Simulation summary

Within rev-vdW-DF2 on r2SCAN+rVV10 geometries, one N2 molecule on free-standing graphene with a divacancy (at the transition state for permeation) (remark: bonds of the sheet break open; the gas bonds to the opening on its way, and may stay there; the molecule splits and forms again on the way; the molecule can also react with the sheet) is found to have a magnitude of the largest atomic moment opposing the main one, in its PAW sphere of 0.37 Bohr magnetons and a maximum atomic magnetic moment, absolute value integrated over the PAW sphere of 0.38 Bohr magnetons.
A Si atom (bonded to 1 H at 1.48 Å, 2 Si at 2.35 Å and 1 Ge at 2.39 Å; bonded to the added H; 1.5 Å into the Si0.75Ge0.25 from the Si0.75Ge0.25/SiO2 interface at the channel's upper face) at a Si vacancy with added 2 H (charge 0; 2.5 Å into the Si0.75Ge0.25 from the Si0.75Ge0.25/SiO2 interface at the channel's upper face) in a stack of HfO2/SiO2 on Si0.75Ge0.25(001) strained to Si was studied in DFT-HSE06 (remark: one small model of the interface; the alloy is an ordered stand-in), where its q_Si (IAO, ground state) equals -0.07 e.
Within r2SCAN ΔSCF, Mg-site vanadium in magnesium oxide in Fm3̄m (charge +3, atom: O with 1 V at 1.90 Å and 5 Mg at 2.16 to 2.40 Å, 1.9 Å from the defect) (remark: such values missed their lab check) is found to have an O 1s core-level binding energy shift from the defect-free crystal of 1.90 eV, an initial-state term of ΔE_B(O 1s) (defective minus perfect crystal) of 2.78 eV and a final-state term of the O 1s CLS (referenced to the defect-free bulk) of -0.88 eV.
one Se atom on free-standing monolayer h-BN with a single B vacancy whose 3 rim atoms are replaced by O was studied in RPBE-D3(0) on r2SCAN+rVV10 geometries (remark: r2SCAN+rVV10 missed the one such barrier measured; bonds of the sheet break open; partly strain, at r2SCAN+rVV10's lattice constant), where its ΔE from the free atom to the saddle point for through-sheet diffusion equals 2.81 eV and its penetration TS energy referenced to an adatom on the defect-free sheet equals 3.22 eV.
Within ωB97M-V//ωB97X-D3(BJ), the gas-phase dissociation Fe(CO)4(NMe3)⁺ → Fe(CO)3(NMe3)⁺ + CO (remark: not checked against measurements; far from the other functionals; the double hybrid and the other functionals disagree; a ground state's spin is unsure) is found to have a dissociation energy D_0 of 0.57 eV.
Within rev-vdW-DF2, an ordered monolayer of the thiol C18H38S (R-SH → RS* + ½ H2, R = octadecyl) on bare β-Mo₂N-type tetragonal W₂N(001) (3.64 molecules/nm², 2 per cell) (remark: not checked against measurements; the uncoated surface has a lower, rebuilt form) is found to have an energy of reaction per attached molecule starting from the unfunctionalised substrate and the gas (negative if downhill) of -3.75 eV and a grafting energy per unit area from the vapour onto the ungrafted surface (negative = favourable) of -13.7 eV/nm².
Ca+Sn co-substituted rocksalt AlN (cation-site fractions: 25% Ca, 25% Sn) (zero stress, one Al₂₄Ca₁₂Sn₁₂N₄₈ special quasirandom structure (SQS)) was studied in HSE06 on r2SCAN+rVV10 geometries (remark: not checked against measurements), where its valence-band maximum relative to that of the wurtzite phase, aligned at the anions equals -0.57 eV and its conduction band edge position relative to the wurtzite conduction band edge, aligned at the anions equals 1.14 eV.
Within RPBE on r2SCAN geometries, In_N in dititanium nitride in P4₂/mnm (element-rich limits at μ_i = μ_i(pure element) or where a vacancy formation energy reaches zero, other compounds neglected) (remark: not checked against measurements) is found to have an In impurity formation energy in the Ti-rich limit, referenced to bulk In of 5.84 eV and an In impurity formation energy in the N-rich limit, referenced to bulk In of 9.39 eV.
the reaction Ru(EtCp)2* → Ru(EtCp)* + (EtCp)* on Ru(10-15) was studied in rev-vdW-DF2 (remark: this method missed its lab check; an adsorbate's ring lies on the surface, and has nearly left its metal), where its forward barrier E_a,fwd, referenced to the adsorbed reactant equals 0.05 eV.
Within r2SCAN+rVV10, an O atom (in C3H8O2Ti; bonded to C and Ti) of the adsorbed product of the step (O)2Ti(OiPr)2* + H2O → (O)2Ti(OH)(OiPr)* + iPrOH (earlier: Ti(OiPr)4 binds at O-H and loses OiPr as iPrOH, then the grafted group loses OiPr as iPrOH to another O-H) on hydroxylated (001) surface of anatase TiO₂ with 4.7 terminal OH groups per nm² (adsorbate coverage of 0.78 per nm²) (remark: the real surface's full reconstruction is left out; the product may have lower forms) is found to have an internuclear distance of the oxygen-carbon bond of 1.43 Å, an internuclear distance of the oxygen-titanium bond of 1.77 Å and a height z (z = 0 at the top heavy atom of the adsorbate-free surface) of 2.3 Å.
A C atom (bonded to 2 H, C and S) of intact adsorbed EtSH on bare 4H-SiC(112̄0) (adsorbate coverage of 0.93 per nm²) was studied in r2SCAN on r2SCAN+rVV10 geometries (remark: at best metastable, as a reacted form is lower), where its initial-state Bader charge of C (no core hole) equals -0.06 e.
Si₃H₈* → SiH₃SiH₂SiH₂* + H* on TaSi₂(101̄2), Si-terminated, 7.9 CH₃O nm⁻² precoverage (slab area 1.53 × 10⁻¹⁴ cm² per cell) was studied in optB88-vdW//rev-vdW-DF2 (remark: the same calculation in rev-vdW-DF2 missed its lab check on clean surfaces' barriers; the layer has a lower arrangement that the search missed; the surface itself rearranges; counts from the reactant's rearranged layer; the top may be too high, as its layer is in a higher form than the reactant's; the search may have missed a lower arrangement of the layer; may include a further rebuilding of the surface; getting through the layer probably has a higher barrier), where its transition-state energy referenced to the vapour-phase reactant equals 0.85 eV.